Simulation summary

At the r²SCAN level, CaAu6Zn6 in Immm shows a unscreened plasma energy of free electrons of 5.89 eV, a least unscreened plasma energy over polarisations of 5.50 eV, a lowest plasmon of 11.03 eV, a plasmonic quality −ε1/ε2 at 633 nm of 1.1, a sunlight absorbed by an opaque piece of 22 % and a daylight through a 10 nm film of 24 %.
According to r²SCAN, orthorhombic SnNi₆Sb in Pmm2 has a unscreened plasma energy of free electrons of 4.75 eV, a least unscreened plasma energy over polarisations of 3.91 eV, a lowest plasmon of 17.16 eV, a plasmonic quality −ε1/ε2 at 633 nm of 0.39, a sunlight absorbed by an opaque piece of 40 % and a daylight through a 10 nm film of 34 %.
At the r²SCAN level, Ca2Cu4Al5 in Fmmm shows a unscreened plasma energy of free electrons of 4.16 eV, a least unscreened plasma energy over polarisations of 3.55 eV, a lowest plasmon of 13.57 eV, a plasmonic quality −ε1/ε2 at 633 nm of 0.33, a sunlight absorbed by an opaque piece of 37 % and a daylight through a 10 nm film of 24 %.
At the r²SCAN level, CrNiPt2 in P4/mmm shows a unscreened plasma energy of free electrons of 5.33 eV, a lowest plasmon of 22.19 eV, a sunlight absorbed by an opaque piece of 33 %, a daylight through a 10 nm film of 15 %, a width of hyperbolic range of 0.00 eV and a mean interband ε2 from 800 to 2500 nm of 50.
According to r²SCAN, Mg2Zr2Pd3 in R3m has a unscreened plasma energy of free electrons of 2.21 eV, a least unscreened plasma energy over polarisations of 2.14 eV, a lowest plasmon of 12.90 eV, a plasmonic quality −ε1/ε2 at 633 nm of 0.00, a sunlight absorbed by an opaque piece of 43 % and a daylight through a 10 nm film of 30 %.
At the r²SCAN level, tetragonal Ni₉ZrHf₂ in P4/mmm shows a unscreened plasma energy of free electrons of 2.31 eV, a least unscreened plasma energy over polarisations of 2.23 eV, a lowest plasmon of 15.72 eV, a sunlight absorbed by an opaque piece of 41 %, a daylight through a 10 nm film of 9 % and a width of hyperbolic range of 0.00 eV.
At the r2SCAN+rVV10 level, monoclinic La₅SrSe₆ in C2/m shows a unscreened plasma energy of free electrons of 4.04 eV, a least unscreened plasma energy over polarisations of 3.83 eV, a lowest plasmon of 11.37 eV, a sunlight absorbed by an opaque piece of 48 %, a daylight through a 10 nm film of 70 % and a width of hyperbolic range of 0.00 eV.
At the r²SCAN level, Sc4Pt3Cu in R-3m shows a unscreened plasma energy of free electrons of 4.70 eV, a lowest plasmon of 12.49 eV, a plasmonic quality −ε1/ε2 at 633 nm of 0.88, a sunlight absorbed by an opaque piece of 37 %, a daylight through a 10 nm film of 55 % and a width of hyperbolic range of 0.00 eV.